Formula	Symmetry	Case	Functional	Result
orthorhombic AlBN2	Pmc2_1, no. 26	(001)-plane biaxial strain: -1%	r²SCAN	volume 8 Å³ per atom
trigonal BaIrPdO6 (barium iridium palladium oxide)	P312, no. 149	(0001) plane strained biaxially by -2.4%, remaining dimensions unchanged	r²SCAN	mean nearest-neighbour distance 2.002 angstrom; shortest bond length from Pd to its first coordination sphere 1.975 angstrom; longest Pd bond length in the first coordination shell 1.975 angstrom